With RPBE//rev-vdW-DF2, we obtain for the reaction CH₃CH₂I* → CH₃CHI* + H* on Ru(0001) precovered with 1.3 DMBD per nm² (1.59 nm² cell, dmbd: 2,3-dimethylbutadiene) (remark: only an estimate, as no saddle converged; the clean surface's cell may differ in width; the clean surface's value is doubtful; further bonds break past the saddle; the top lies below the separated reactants or products) an energy of the transition state less that on the clean surface, both relative to the gas of 0.84 eV.

With RPBE//rev-vdW-DF2, we obtain for the surface reaction Ir(hfac)(CO)₂* -> Ir(CF₃C(O)CC(CF₃)O)(CO)₂* + H* over the (211) facet of Ir precovered with 7.7 NH per nm² (1.82 nm² cell, hfac: hexafluoroacetylacetonate) (remark: the barrier may be far too high, as the path may not begin at the reactant's lowest pose; it binds differently on the clean surface) an energy of the transition state less that on the clean surface, both relative to the gas of 3.13 eV.